Calculated properties

1. MgZnO<sub>2</sub> (P3m1, trigonal): PBEsol computed maximum bandgap in the neighbourhood of the Fermi energy 1.245 eV, computed HOMO-LUMO energy gap ΔE<sub>HL</sub> 1.245 eV [observed: Mg0.5Zn0.5O (alloy): band gap 4.5 eV (film)]
2. MnGe (P213), (001) surface, 9.4 Å film: PBEsol spin polarisation in the vicinity of the Fermi level 8.92 %, largest single-site spin moment (m<sub>max</sub>) 2.820 μB
3. CoWP(100) slab (Pnma, orthorhombic), slab thickness = 8.7 Å: PET-OMAD-S (machine-learned potential) surface energy per unit area 3.03 J/m²
4. CdAg<sub>3</sub> (Pm-3m, cubic): SCAN (remark: doubtful) DOS near E<sub>F</sub> (about ±0.4 eV) 0.247 states/eV per atom